DFT results

* MnSc$_2$Mg$_2$S$_6$, (110)-oriented slab, thickness t ≈ 10 Å (ordered-cell indices), Te substitution at the outermost S sites: BLYP magnetic moment 0.45 μB per atom
* Zn$_2$Pt$_3$(110) [P4/mmm], film thickness 7.9 Å: PBEsol work function Φ 5.08 eV
* ordered In$_{0.5}$Ga$_{1.5}$NAs [R3m], phosphorus replacing nitrogen (P$_{N}$) (next to 3 Ga and 1 In), substitution level 1/8: r2SCAN (remark: doubtful) substitution energy -1.27 eV
* AgAu$_4$(110) [C2/m], film thickness 10.3 Å: PBEsol surface energy per unit area 1.28 J/m^2
* Al$_3$NiRh$_2$ [P2/m]: r2SCAN cell length b 2.906 Å, density 7.454 g/cm³, mean nearest-neighbour (NN) spacing 2.535 Å, average distance between Ni and its 8 nearest neighbours 2.540 Å
* Cd$_3$Ir$_4$Si [Fmmm]: HSE12s calculated band gap 0.00 eV
* MgCd2Zn5O8 [Pm], neutral O vacancy (site 2 of 8), 32-atom cell: HSE06 calculated width of the largest electronic gap close to E$_F$ 0.808 eV, calculated energy of the lowest unoccupied state relative to the highest occupied state 0.808 eV
* VHf$_2$S$_4$Se$_2$ [C2/m]: rVV10 density of states within about 0.2 eV of the Fermi energy 0.492 states/eV per atom, spin polarization near the Fermi level 85.94 %, polycrystalline shear modulus in the Voigt-Reuss-Hill approximation 22.77 GPa, aggregate Young's modulus Y (VRH) 56.79 GPa, maximum local spin moment 1.134 μB, Poisson's ratio (Hill) 0.247
* Y2BiO2 [Fmmm]: PBEsol (remark: doubtful: it relaxed to a cell whose proportions differ from the given one's by over 8%) density of states within about 0.4 eV of the Fermi energy 0.137 states/eV per atom
* Ir4Al2InSn3 [Pm]: r2SCAN enthalpy of formation -0.41 eV atom⁻¹
* Ti$_5$Sc$_3$N$_8$ [R-3m]: PET-MAD-S 1.6 (machine-learned potential) polycrystalline shear modulus in the Voigt-Reuss-Hill approximation 167.5 GPa, aggregate Young's modulus Y (VRH) 408.6 GPa, elastic constant C$_{11}$ 458.4 GPa, elastic constant C$_{12}$ 125.4 GPa, elastic constant C$_{13}$ 145.2 GPa, elastic constant C$_{33}$ 440.0 GPa
* stannite CdAg$_2$GeSe$_4$(100), film thickness 8.8 Å: HSE06 IP 6.14 eV
* Hf$_4$C$_3$S [R-3m], neutral oxygen in an interstitial position (O$_{i}$), 32 atoms per supercell: BLYP density of states within about 0.4 eV of the Fermi energy 0.201 states/eV per atom
* RuNiSrGe$_2$ [F222]: HSEsol density of states within about 0.4 eV of the Fermi energy 0.260 states/eV per atom
* VTi$_2$Si$_3$(010) [Amm2], film thickness 7.5 Å: HSE06 work function Φ 4.42 eV
* Al$_3$Ga$_4$CuLa$_2$ [P-4m2], neutral vacancy on the lanthanum sublattice (V$_{La}$), 30 atoms per supercell: HISS (remark: doubtful: the average over energy may be far from the value at the Fermi level itself, and can even change the other way) density of states within about 0.4 eV of the Fermi energy 0.244 states/eV per atom
* GaInTe$_3$ [P2$_1$/c], tin replacing gallium (Sn$_{Ga}$), substitution level 1/8: HSE06 calculated energy of the lowest unoccupied state relative to the highest occupied state 0.000 eV
* Rh$_2$MgSi(001) [Cmcm], film thickness 7.0 Å: HSE06 density of states within about 0.2 eV of the Fermi energy 0.341 states/eV per atom
* ScPdGa [P-6m2], (11-20) surface, 10.9 Å film: r2SCAN+SOC work function Φ 4.36 eV
* GaRhMg$_4$ [I4/mcm]: r2SCAN density of states within about 0.4 eV of the Fermi energy 0.353 states/eV per atom
* BiPbK [P6$_3$mc]: PBEsol (remark: doubtful: the gap is so narrow that the bands may be crossed or inverted) calculated band gap 0.03 eV
* Zr5Sn3 [P63/mcm], Sb substituting for Sn, 1 in 12: PBEsol substitution energy -0.39 eV
* AlPt$_8$(100) [I4/mmm], film thickness 4.1 Å: PBEsol surface energy per unit area 2.50 J/m^2
* AlIn$_5$P$_5$Sb [P3m1]: HSE06 calculated energy of the lowest unoccupied state relative to the highest occupied state 0.032 eV